Computed values

tetragonal Al3 Ru2 (space group I4/mmm, tetragonal), interstitial P (P_i) diffusion, in the fastest direction, within the (001) plane, under 1 bar each of PH3 and H2, as if the solution stayed dilute and no compound formed; PBEsol + harmonic transition-state theory on rescaled r2SCAN geometries and vibrations (remark: not checked against measurements); log10 of the permeability in atoms/(m s) (100 °C) -23.5; log10 of the permeability in atoms/(m s) (400 °C) -3.0; log10 of the permeability in atoms/(m s) (800 °C) 6.6
cubic Al1 Ni1 (space group Pm-3m, cubic), interstitial I (I_i) diffusion, at rest I takes a site of Al and pushes that atom out, under 1 bar each of HI and H2, as if the solution stayed dilute and no compound formed; r2SCAN+rVV10 + harmonic transition-state theory on rescaled r2SCAN geometries and vibrations (remark: not checked against measurements; the lowest interstitial has a host atom off its site, which may take a high barrier to reach; the small cell strains the interstitial, raising its energy; the small cell strains the saddle, raising its energy; one saddle of the network is mostly a move of host atoms, with an assumed prefactor; reaching this path from the most stable site may cost more); log10 of the permeability in atoms/(m s) (100 °C) -126.1; log10 of the permeability in atoms/(m s) (400 °C) -62.3; log10 of the permeability in atoms/(m s) (800 °C) -32.6
orthorhombic Mo1 N1 (space group Pnma, orthorhombic), interstitial Br (Br_i) diffusion, at rest Br takes a site of N and pushes that atom out, in the fastest direction, along [010], under 1 bar of Br2, as if the solution stayed dilute and no compound formed; RPBE + harmonic transition-state theory on rescaled r2SCAN geometries and vibrations (remark: not checked against measurements; the defect's cell may have distorted, which slightly raises its energy; the small cell strains the interstitial, raising its energy; the small cell strains the saddle, raising its energy; the barrier along one axis is at rougher settings; one hop wasn't confirmed by a DFT saddle, so a barrier may be higher; a lower path may have been missed); log10 of the permeability in atoms/(m s) (100 °C) -152.7; log10 of the permeability in atoms/(m s) (400 °C) -77.2; log10 of the permeability in atoms/(m s) (800 °C) -42.1
cubic C1 Nb1 (space group Fm-3m, cubic), interstitial Cl (Cl_i) diffusion, at rest Cl takes a site of C and pushes that atom out, under 1 bar each of HCl and H2, as if the solution stayed dilute and no compound formed; RPBE + harmonic transition-state theory on rescaled r2SCAN geometries and vibrations (remark: not checked against measurements; the defect's cell may have distorted, which slightly raises its energy; the small cell strains the interstitial, raising its energy; the small cell strains the saddle, raising its energy; a lower path may have been missed; reaching this path from the most stable site may cost more); log10 of the permeability in atoms/(m s) (100 °C) -143.2; log10 of the permeability in atoms/(m s) (400 °C) -71.8; log10 of the permeability in atoms/(m s) (800 °C) -38.6
tetragonal O2 Ru1 (space group P42/mnm, tetragonal), interstitial P (P_i) diffusion, in the fastest direction, within the (001) plane, under 1 bar each of PH3 and H2, as if the solution stayed dilute and no compound formed; RPBE + harmonic transition-state theory on rescaled r2SCAN geometries and vibrations (remark: not checked against measurements; run without spin, though r2SCAN would give the crystal moments; one saddle of the network is mostly a move of host atoms, with an assumed prefactor; a lower path may have been missed; beyond the dilute limit, so only a formal value); log10 of the permeability in atoms/(m s) (400 °C) 7.0; log10 of the permeability in atoms/(m s) (800 °C) 12.8
tetragonal N1 Ti2 (space group P42/mnm, tetragonal), interstitial P (P_i) diffusion, at rest P takes a site of N and pushes that atom out, in the fastest direction, along [001], under 1 bar of P2, as if the solution stayed dilute and no compound formed; PBEsol + harmonic transition-state theory on rescaled r2SCAN geometries and vibrations (remark: not checked against measurements; the lowest interstitial has a host atom off its site, which may take a high barrier to reach; in the undisturbed crystal it would dissolve less, bind to vacancies more strongly and perhaps move faster; one saddle of the network is mostly a move of host atoms, with an assumed prefactor; a lower path may have been missed; reaching this path from the most stable site may cost more); log10 of the permeability in atoms/(m s) (800 °C) 16.1
hexagonal Si2 V1 (space group P6222, hexagonal), interstitial F (F_i) diffusion, in the fastest direction, along [001], under 1 bar each of HF and H2, as if the solution stayed dilute and no compound formed; PBEsol + harmonic transition-state theory on rescaled r2SCAN geometries and vibrations (remark: not checked against measurements; reaching this path from the most stable site may cost more); log10 of the permeability in atoms/(m s) (100 °C) -45.7; log10 of the permeability in atoms/(m s) (400 °C) -17.5; log10 of the permeability in atoms/(m s) (800 °C) -4.3
hexagonal Re (space group P63/mmc, hexagonal), interstitial F (F_i) diffusion, in the fastest direction, along [001], under 1 bar of F2, as if the solution stayed dilute and no compound formed; PBEsol + harmonic transition-state theory on rescaled r2SCAN geometries and vibrations (remark: not checked against measurements; reaching this path from the most stable site may cost more); log10 of the permeability in atoms/(m s) (100 °C) -24.2; log10 of the permeability in atoms/(m s) (400 °C) -5.5; log10 of the permeability in atoms/(m s) (800 °C) 3.2